Calculated properties

Compound	Case	Theory	Remark	Result
β-Si₃N₄(0001) surface with 6.0 NH₂ groups and 6.0 NH groups per nm²	etch step (*N)2(*NH)Si(OH) + H2O(g) + H2O(g) → (*N)(*NH)Si(OH)2 + *NH + H2O(g) (H2O breaking the Si-N back bond (to *N), with a second H2O as the proton's relay), periodic slab with a lateral area of 1.50 nm²	transition-state theory on rev-vdW-DF2//r²SCAN+rVV10	r2SCAN+rVV10 missed its lab check on barriers; a lower path may exist	log base 10 of the per-second reaction rate constant of the adsorbed species at 25 °C -22.5; log base 10 of the per-second reaction rate constant of the adsorbed species at 250 °C -7.9; log base 10 of the per-second reaction rate constant of the adsorbed species at 600 °C -0.1
low-cristobalite SiO₂(101) carrying 4.9 single (Q³) SiOH groups per 100 Å²	reaction Mg-O-H* + SiCl4 → Mg-O-SiCl3* + HCl (next cycle's ligand exchange; following O-H* + MgCp2 → O-Mg(C5H5)* + CpH and then O-Mg(C5H5)* + H2O → O-Mg(OH)* + CpH; the grafted Mg is bonded to two O and one OH of the surface), periodic cell with a 1.63 nm² cross section	transition-state theory on RPBE//r²SCAN+rVV10	r2SCAN+rVV10 missed its lab check on barriers; a higher saddle may lie on the way; the starting surface has a lower form	base-10 logarithm of the rate constant (in s⁻¹) for surmounting the barrier from an intermediate at 100 °C 11.4; base-10 logarithm of the rate constant (in s⁻¹) for surmounting the barrier from an intermediate at 200 °C 11.5; base-10 logarithm of the rate constant (in s⁻¹) for surmounting the barrier from an intermediate at 300 °C 11.6; base-10 logarithm of the rate constant (in s⁻¹) for surmounting the barrier from an intermediate at 400 °C 11.7